First-principles data

FeMn₂Ni₈Pt [No. 8], ε_biax = +0.8% in the (100) plane by HISS -> N(E) within ~0.4 eV of E_F 0.196 states/eV per atom, spin polarization near the Fermi level -2.65 %, maximum local spin moment 4.047 μB
Ag₂AsBiSe₄ [No. 74], under 2 GPa by PBEsol -> N(E) within ~0.4 eV of E_F 0.176 states/eV per atom
Al₄NiPt₂Rh [No. 44], [010] axis strained uniaxially by -2.4% by r²SCAN -> N(E) within ~0.4 eV of E_F 0.405 states/eV per atom
In₆SrZn₄ [No. 187] by HSE06 (remark: doubtful) -> N(E) within ~0.4 eV of E_F 0.368 states/eV per atom
AuCo₇In₄ [No. 187] by r²SCAN -> N(E) within ~0.4 eV of E_F 0.831 states/eV per atom, spin polarization near the Fermi level -67.79 %, maximum local spin moment 1.926 μB
Zr3Ru3Si2Ge [P-62m], P-62m order with 42% unlike pairs by r²SCAN -> N(E) within ~0.4 eV of E_F 0.455 states/eV per atom, energy measured from that of the P6̄2m ordering with an unlike-pair fraction of 50% -52.81 meV per atom
VPt2S6 [R-3], spins ferromagnetic by HISS -> N(E) within ~0.4 eV of E_F 0.349 states/eV per atom, spin polarization near the Fermi level 21.14 %
AsGaP₅Sb₅ [No. 25] by r²SCAN -> N(E) within ~0.4 eV of E_F 0.341 states/eV per atom
Hf₃NbO₈ [No. 65], [001] axis strained uniaxially by +1% by PBEsol (remark: doubtful: a missing or small moment may come from starting with too little spin, or none) -> N(E) within ~0.4 eV of E_F 0.400 states/eV per atom
AlAs₄Ga₅N₂ [No. 8], [001] axis strained uniaxially by -3% by MS-B86bl (remark: doubtful: the average over energy may be far from the value at the Fermi level itself, and can even change the other way) -> N(E) within ~0.4 eV of E_F 0.033 states/eV per atom
S₈Sn₂TaZr [No. 10] by r2SCAN+D3(BJ) -> N(E) within ~0.4 eV of E_F 0.197 states/eV per atom
CCo₄P [No. 70] by PBEsol -> N(E) within ~0.4 eV of E_F 0.875 states/eV per atom
Pt₂Re [No. 141] by r²SCAN -> N(E) within ~0.4 eV of E_F 0.915 states/eV per atom
BeCu₂PbSe₄ [No. 5] by PBEsol -> N(E) within ~0.4 eV of E_F 0.388 states/eV per atom, ΔE relative to the I4̄2m configuration 5.600 meV per atom
Pd6AuCu2Sn3 [Pmmm], -1.5% biaxial strain in the (010) plane by r²SCAN -> N(E) within ~0.4 eV of E_F 0.434 states/eV per atom, E_strain 3.298 meV per atom, mean in-plane stress σ_∥ (positive = tensile) -2.350 GPa
CrMo₂N₅W₂ [No. 156], under 15 GPa by r²SCAN -> N(E) within ~0.4 eV of E_F 0.610 states/eV per atom
B₄TaV₃ [No. 2] by LDA -> N(E) within ~0.4 eV of E_F 0.319 states/eV per atom
As₃In₈Sb₅ [No. 21], [100] axis strained uniaxially by -0.8% by r²SCAN -> N(E) within ~0.4 eV of E_F 0.398 states/eV per atom, uniaxial stress (tension positive) -0.567 GPa
Ga₄HgInSe₈ [No. 111], ε_biax = +0.5% in the (001) plane by WC -> N(E) within ~0.4 eV of E_F 0.252 states/eV per atom
NiCoSi4 [R-3m], on the lattice of IrCoSi4 by PBEsol -> N(E) within ~0.4 eV of E_F 0.262 states/eV per atom
BaCu₄Se₃ [No. 63] by optPBE-vdW -> N(E) within ~0.4 eV of E_F 0.068 states/eV per atom
La4FeCuCo2Ge8 [Cm], at 5 GPa by r2SCAN+rVV10+SOC -> N(E) within ~0.4 eV of E_F 0.492 states/eV per atom
SiTiZr [No. 62], fixed ZrNiSi cell by PBEsol -> N(E) within ~0.4 eV of E_F 0.857 states/eV per atom
Ba₅O₆Y [No. 12] by PBEsol -> N(E) within ~0.4 eV of E_F 0.177 states/eV per atom